Computed values

Calculations on an aluminum-for-molybdenum substitution in a sheet of NbMoS$_{4}$ (niobium molybdenum sulfide) (25% Al-doped, at an in-plane biaxial strain of +4%) with PBEsol yield a mean density of states in a window of roughly ±0.4 eV centred on E$_{F}$ of 0.441 states/eV per atom. Calculations on the Mg-Au-Zn compound Mg$_{3}$AuZn$_{2}$ (P4/mmm, tetragonal) with r²SCAN+rVV10 yield a mean density of states in a window of roughly ±0.4 eV centred on E$_{F}$ of 0.270 states/eV per atom. With r²SCAN+SOC, we obtain for a bismuth-for-antimony substitution in enargite-type Cu$_{3}$SbS$_{4}$ (1 out of 4) a mean density of states in a window of roughly ±0.4 eV centred on E$_{F}$ of 0.391 states/eV per atom. Calculations on AlB2-type vanadium diboride with N12 yield a mean density of states in a window of roughly ±0.4 eV centred on E$_{F}$ of 0.409 states/eV per atom. Calculations on a neutral P-on-Te antisite (site 2 of 2) in Y4SnPTe2 (P2/m) (32-atom cell) with r²SCAN+SOC yield a mean density of states in a window of roughly ±0.4 eV centred on E$_{F}$ of 0.272 states/eV per atom. Calculations on U4Ir4GaSn (P4/m) with PBEsol yield a mean density of states in a window of roughly ±0.4 eV centred on E$_{F}$ of 2.184 states/eV per atom, a spin polarisation near the Fermi level of 33.14 %, a maximum local spin moment of 0.608 μB and an alloy formation enthalpy from the P4/mbm parent compounds U$_{2}$Ir$_{2}$Sn and U$_{2}$Ir$_{2}$Ga of -1.098 meV atom⁻¹. With r2SCAN, we obtain for a neutral platinum vacancy (next to 3 Co, 7 Ni and 2 Pt) in Co-Pt-Ni compound Co$_{2}$Pt$_{3}$Ni$_{4}$ (C2/m, monoclinic) (36 atoms/cell) a mean density of states in a window of roughly ±0.4 eV centred on E$_{F}$ of 0.905 states/eV per atom, a spin polarisation near the Fermi level of -67.25 %, a total magnetization of the cell of 32.54 μB and a maximum local spin moment of 2.118 μB. With HSE06, we obtain for a neutral Ga vacancy (site 1 of 3) in La4Ga3Sn (Pmm2) (32-atom cell) a mean density of states in a window of roughly ±0.4 eV centred on E$_{F}$ of 0.779 states/eV per atom. With HSE06, we obtain for YScSe$_{2}$ (yttrium scandium selenide) (P4/mmm, tetragonal) a mean density of states in a window of roughly ±0.4 eV centred on E$_{F}$ of 0.502 states/eV per atom. With mBEEF, we obtain for La$_{2}$Ni$_{4}$AlP$_{3}$ (lanthanum nickel aluminum phosphide) (P-4m2, tetragonal) a mean density of states in a window of roughly ±0.4 eV centred on E$_{F}$ of 0.540 states/eV per atom. Calculations on La$_{2}$Pd$_{4}$InSi$_{3}$ (lanthanum palladium indium silicide) (P-4m2, tetragonal) with WC yield a mean density of states in a window of roughly ±0.4 eV centred on E$_{F}$ of 0.577 states/eV per atom. With r2SCAN, we obtain for a platinum-for-gold substitution (next to 9 Au and 3 Zn) in Au-Zn compound Au$_{3}$Zn (R-3m, rhombohedral) (Pt doping level: 8.33%) (remark: doubtful) a mean density of states in a window of roughly ±0.4 eV centred on E$_{F}$ of 0.332 states/eV per atom. Calculations on a neutral gold vacancy (next to 6 Au, 2 Ga and 6 Mg) in Mg-Au-Ga compound Mg$_{5}$Au$_{6}$Ga (C2/m, monoclinic) (24 atoms/cell) with r²SCAN+rVV10 (remark: doubtful) yield a mean density of states in a window of roughly ±0.4 eV centred on E$_{F}$ of 0.318 states/eV per atom. With HSE06, we obtain for a neutral Mo vacancy (next to 1 Mo and 7 Nb) in Nb4Mo5 (P-3m1) (36-atom cell) a mean density of states in a window of roughly ±0.4 eV centred on E$_{F}$ of 0.512 states/eV per atom. Calculations on Zn2Al7 (P-31m) with rMS-RPBEl (remark: doubtful) yield a mean density of states in a window of roughly ±0.4 eV centred on E$_{F}$ of 0.331 states/eV per atom. With PBEsol, we obtain for the Zr-Pt compound ZrPt$_{5}$ (P2/m, monoclinic) a mean density of states in a window of roughly ±0.4 eV centred on E$_{F}$ of 0.740 states/eV per atom.